DFT results

With TASK, we obtain for a Si dangling bond with C, C, N back bonds plus an extra O, near the interface of nitrided SiO2 and 4H-SiC(11-20) (Δz = 0.7 Å into 4H-SiC from interface 2) (remark: one site in one model; shallow levels aren't counted; a lower structure may be missing) a stable charge with the Fermi level at the VBM of 4H-SiC of 0.00 e and a stable charge with the Fermi level at the CBM of 4H-SiC of -1 e.